Simulation summary

Formula	Symmetry	System	Functional	Surface energy γ [J m-2]
Sr4Mg2Sb2S3	P-3m1	(01-14) surface	r2SCAN+rVV10	0.64
BaSr₃Te₂Se₂	R-3m	(01-18) surface	DFT (r2SCAN)	0.34
Na2TiO3	Cc	(010) surface	DFT (r2SCAN)	0.73
Bi₂SeS₃	Cmc2₁	(132) surface	r2SCAN+rVV10	0.47